First-principles data

We ran MACE-MPA-0 (machine-learned potential) on CaBiO₂I [I4mm] and found that its formation enthalpy is -1.98 eV atom⁻¹.

We ran LDA on Ni6CoCu2In6 [R-3] (remark: doubtful: it includes the strain energy of another functional's geometry) and found that its formation enthalpy is 0.02 eV atom⁻¹.